Computed values

With DD-PBE0 on HSE06 geometries, we obtain for substitutional vanadium in cubic diamond (carbon) (charge -1, spin 1, about Td symmetry, nucleus: V with 12 C at 1.82 to 2.57 Å, part of the defect and with the most spin) (remark: not checked against measurements) a ⁵¹V nuclear quadrupole coupling constant (NQCC) of 0.00 MHz.